According to r2SCAN meta-GGA, cubic Li7Ni [Fm-3m] has a formation energy of 0.1 eV/atom.
According to mBEEF, monoclinic GeSiTa [C2/c] (remark: doubtful: it includes the strain energy of another functional's geometry) has a formation energy of -0.2 eV/atom.
At the TM level, tetragonal La2PSb [P4/mmm] shows a formation energy of -1.4 eV/atom.
According to SCAN+rVV10, rhombohedral AgLaTe2 [R-3m] has a formation energy of -1.0 eV/atom.
At the TM level, LaHgHfAs3 [P21/m] (remark: doubtful: it includes the strain energy of another functional's geometry) shows a formation energy of -0.8 eV/atom.
At the PET-MAD-S 1.6 (machine-learned potential) level, Cd6MgS7 [R3m] shows a formation energy of -0.9 eV/atom.
According to MS-B86bl, hexagonal AgSnZr6 [P-6m2] has a formation energy of -0.2 eV/atom.
According to AM05, tetragonal GeNbPd [I4mm] has a formation energy of -0.3 eV/atom.
According to HSE06 hybrid DFT, hexagonal Hf2N2Te [P63/mmc] (remark: doubtful: it includes the strain energy of another functional's geometry) has a formation energy of -1.5 eV/atom.
At the HSE06 hybrid DFT level, monoclinic Li5O5Ta [C2/m] shows a formation energy of -2.4 eV/atom.
At the DFT (PBEsol) level, GdSiO [C2/m] shows a formation energy of -2.2 eV/atom.
According to vdW-DF3-opt1, orthorhombic B2NbW [Amm2] has a formation energy of -0.6 eV/atom.
At the DFT (PBEsol) level, tetragonal Al2Co3Zn [P4/mmm] shows a formation energy of -0.4 eV/atom.
According to r2SCAN meta-GGA, cubic CdGaIrRh [F-43m] has a formation energy of -0.3 eV/atom.
According to PET-OMat-S (machine-learned potential), trigonal AsS2Sc3 [P-3m1] has a formation energy of -1.7 eV/atom.
At the PET-OMat-S (machine-learned potential) level, hexagonal CuNbSe2 [P63mc] shows a formation energy of -0.6 eV/atom.